First-principles data

Compound & Space group & Method & Result \\
\hline
Mg₁₀AuBi₄ & I4/m & r2SCAN+rVV10 & permittivity at 633 nm (ε1) 11; permittivity at 633 nm (ε2) 19 \\
CaLaAuSi₃ & Fmmm & DFT (r2SCAN) & interband ε2 (0.5 eV) 30; interband ε2 (0.75 eV) 18; interband ε2 (1 eV) 15; interband ε2 (1.25 eV) 12; interband ε2 (1.5 eV) 16; interband ε2 (2 eV) 15 \\
Na₅Co₃F₁₂ & P-62m & r2SCAN+U & energy of formation -2.7 eV per atom \\
La(SH)₃ & P6₃/m & DFT (r2SCAN) & energy of formation -1.0 eV per atom \\
CaRhSn & Pnma & DFT (r2SCAN) & colour CIELAB (L*) 76; colour CIELAB (a*) 9; colour CIELAB (b*) 7; colour CIELAB (C*) 11 \\
LaGeSi & I-4m2 & DFT (r2SCAN) & field gradient Vzz (Ge) -10.7 ×10²¹ V/m²; field gradient's asymmetry (Ge) 0.12; quadrupole coupling size (Ge) 50.7 MHz; highest NQR line (Ge) 8.43 MHz; field gradient Vzz (Si) -3.23 ×10²¹ V/m²; field gradient's asymmetry (Si) 0.39 \\
Ba2(C2HO4)2(C2O4)·2H2O & P21/c & r2SCAN+rVV10 & volume 12 Å³ per atom \\
Yb₃Rh₂H₁₂ & P-3m1 & DFT (r2SCAN) & electrons per atom (filled shells, Yb 5d) 1.5; band centre from the valence band top (filled shells, Yb 5d) -5.26 eV; electrons per atom (filled shells, Yb 4f) 13.8; band centre from the valence band top (filled shells, Yb 4f) -0.10 eV; electrons per atom (filled shells, Rh 4d) 8.2; band centre from the valence band top (filled shells, Rh 4d) -4.60 eV \\
Fe6Ni5Ga & Immm & DFT (r2SCAN) & nearest neighbours (Fe–Fe) 2.48 Å; nearest neighbours (Ni–Ga) 2.48 Å; nearest neighbours (Fe–Ni) 2.49 Å; nearest neighbours (Ni–Ni) 2.49 Å \\
TiAuIn & F-43m & DFT (r2SCAN) & bulk over shear modulus 2.51; longitudinal sound speed 4.34 km/s; transverse sound speed 2.21 km/s; mean sound speed 2.48 km/s; Debye temperature 269 K; minimum lattice thermal conductivity 0.65 W/(m K) \\
HgInGaTe₄ & I-4 & r2SCAN+rVV10 shifted to the HSE06 gap & refractive index at long wavelengths 3.11; electronic permittivity 9.70; refractive index at 589 nm 3.82; birefringence at long wavelengths 0.072; birefringence at 589 nm 0.062; onset of direct absorption at 1 per μm 1.49 eV \\
CsRbSn2Cl6 & C2/c & r2SCAN+rVV10 & field gradient Vzz (Cs) 6.62 ×10²¹ V/m²; field gradient's asymmetry (Cs) 0.93; quadrupole coupling size (Cs) 0.549 MHz; highest NQR line (Cs) 0.107 MHz; field gradient Vzz (Rb) -1.85 ×10²¹ V/m²; field gradient's asymmetry (Rb) 0.18 \\